Simulation summary

- SrBaRu2O6 (P4/mmm), -1.5% equibiaxial strain in (001), other strain components zero: DFT-PBEsol average nearest-neighbour interatomic distance 2.108 Å, shortest Sr–neighbor distance in the first coordination shell 2.722 Å, first-shell Sr bond distance (max.) 2.749 Å
- ScInN2 (P4/mmm), uniaxial strain ∥ [001]: -0.75%: WC me* 0.12 m0
- MoAlGe (P3212), under biaxial strain of -1.2% in the (0001) plane: DFT-PBEsol strain along the (0001) plane normal 0.510 %
- PtNi3Ge4 (Pm): DFT-PBE (remark: doubtful: it includes the strain energy of another functional's geometry) formation energy from the elements -0.28 eV per atom
- GeCSi10 (Cm), +2.25% shear, axes [010] and [001]: PET-MAD-S 1.6 (machine-learned potential) ΔE vs. the undeformed cell 1.332 meV per atom, stress in shear 1.021 GPa
- Ni6GeSi2 (P-6), under an applied pressure of 9 GPa: PET-OMAD-S (machine-learned potential) mean atomic volume 10.5 Å³/atom
- zirconium disulfide (I41/amd): DFT-PBEsol total-energy difference E − E_P42/nmc -78.85 meV per atom
- Na2Mn2PAs (P4mm), treated as non-magnetic: DFT-PBE (remark: doubtful: it includes the strain energy of another functional's geometry) E − EFM (FM-initialized reference) 187.7 meV per Mn atom